DFT results

[r2SCAN] HfGe4SiN8 in R3m, O substituting for N (next to 1 Si), 1 in 32: lattice constant a = 5.903 Å, c = 14.43 Å, average distance from the impurity site to its closest neighbour = 1.643 Å, volume change per atom = 0.757 %
[r2SCAN] In2BP3 in I-4m2, Zn substituting for In, 1 in 10: lattice constant a = 3.722 Å, c = 17.26 Å, average bond length at the dopant site (4 nearest neighbors) = 2.338 Å, volume change per atom = -2.299 %